LaNiGe2 [Pnma], (110) slab, 9.0 Å thick film
functional: HSE06
computed electronic band gap: 0.00 eV

Mg6In2N [Fm-3m]
functional: PBEsol
remark: without LO-TO splitting
highest phonon wavenumber at q = 0 (without LO–TO splitting): 428 cm-1

InSb5Te9 [Cm]
functional: rVV10
density of states N(E) averaged over approximately EF ± 0.4 eV: 0.244 states/eV per atom

IrRhCoAl3 [P4mm], (110) surface, 8.3 Å film
functional: r2SCAN+rVV10
net magnetization: 0.11 μ_B/atom

Al3NPAs [P1], Sb substituting for P (site 2 of 2), on 1 of 8 sublattice sites
functional: HSE06
remark: doubtful: the cell isn't fully relaxed
computed energy separation between the highest filled and lowest empty states: 0.086 eV

Ca4PdAg [P4/mcc], Zn substituting for Pd, 1 in 4
functional: HSEsol
density of states N(E) averaged over approximately EF ± 0.4 eV: 0.577 states/eV per atom

In4Bi3 [R-3], neutral interstitial C atom, 28-atom supercell
functional: HSEsol
density of states N(E) averaged over approximately EF ± 0.4 eV: 0.399 states/eV per atom

Co2ZrGe2 [Fmmm]
functional: PBEsol
density of states N(E) averaged over approximately EF ± 0.4 eV: 0.703 states/eV per atom
Hill shear modulus: 87.77 GPa
VRH-averaged elastic modulus E: 226.3 GPa
Poisson's ratio (Voigt–Reuss–Hill average): 0.289
longitudinal acoustic velocity (polycrystalline average): 5.973 km/s
shear sound speed (polycrystalline): 3.251 km/s

VSnO2 [R-3m], In substituting for Sn, 1 in 7
functional: r2SCAN
remark: doubtful: the run may have ended in a false, metastable or unconverged electronic or spin state
density of states N(E) averaged over approximately EF ± 0.4 eV: 0.377 states/eV per atom
spin polarization near the Fermi level: 76.13 %
total magnetic moment per cell: 13.69 μ_B
largest atomic spin magnetic moment: 1.640 μ_B

SnSiO4 [Cmmm], (010) surface, 6.4 Å film
functional: PBEsol
ionization energy: 7.59 eV

Ba2AgIn2 [C2/m], Cd substituting for In (3-fold site), on 1 of 12 sublattice sites
functional: HSE06
substitutional energy: 0.37 eV

ZrPd2Sn [Fm-3m]
functional: PBEsol
density of states N(E) averaged over approximately EF ± 0.4 eV: 0.458 states/eV per atom

Sc2SiSe [R-3m], (11-20) slab, 11.3 Å thick film
functional: HSE12s
remark: doubtful: it includes the strain energy of another functional's geometry
surface energy σ: 1.37 J m⁻²

RhPd4Zn5 [P4/mmm], (101) slab, 11.9 Å thick film
functional: r2SCAN
density of states N(E) averaged over approximately EF ± 0.2 eV: 0.309 states/eV per atom

InAlBP3 [P3m1]
functional: PBEsol
Hill shear modulus: 44.34 GPa
VRH-averaged elastic modulus E: 113.8 GPa
single-crystal elastic constant C11: 134.9 GPa
single-crystal elastic constant C12: 51.14 GPa
single-crystal elastic constant C13: 52.41 GPa
single-crystal elastic constant C33: 224.0 GPa

VIrCoAl [F-43m]
functional: PBEsol+DMFT
largest screened d-shell local moment in the paramagnetic phase: 1.195 μ_B
maximum instantaneous local moment of a d shell: 1.850 μ_B

ordered Cs0.6Li0.4Br [Cm], S substituting for Br (3-fold site), on 1 of 15 sublattice sites
functional: BEEF-vdW
remark: doubtful: it includes the strain energy of another functional's geometry
substitutional energy: 2.62 eV

Ga7P3As2Sb2 [Cm], neutral Ga vacancy defect (next to 4 Sb), 42-atom supercell
functional: HSE12s
computed energy separation between the highest filled and lowest empty states: 0.000 eV

Ge7Si4C [Cm], neutral Ge vacancy defect (site 4 of 7), 36-site supercell, all Δμ = 0 relative to the elemental phases
functional: r2SCAN
defect formation enthalpy ΔHf: 3.28 eV

Ca5Bi3 [P63/mcm], neutral antisite Ca on the Bi sublattice, 32-atom host supercell, Ca-rich regime
functional: HSE06
remark: doubtful: it includes the strain energy of another functional's geometry
defect formation enthalpy ΔHf: 1.41 eV

ilmenite CdSnO3 [R-3], Sb substituting for Cd, 1 in 8
functional: LDA
computed widest gap in the density of states around EF: 1.073 eV
computed energy separation between the highest filled and lowest empty states: 0.000 eV
observed: undoped CdSnO3 (ilmenite, R-3): band gap 3.07 eV

LaTi2Ga4 [I4/mmm], (100) slab, 6.8 Å thick film
functional: r2SCAN
mean nearest-neighbor separation: 2.712 Å
extent of the slab's atomic coordinates along the surface normal: 5.772 Å
closest atom–atom distance: 2.615 Å

Sc4NiCu3 [P4/mmm], (110) slab, 4.5 Å thick film
functional: HSE06
computed electronic band gap: 0.00 eV

In2Al5As5Sb2 [Cm]
functional: GW (G0W0 from r2SCAN)
computed widest gap in the density of states around EF: 1.350 eV
computed energy separation between the highest filled and lowest empty states: 1.350 eV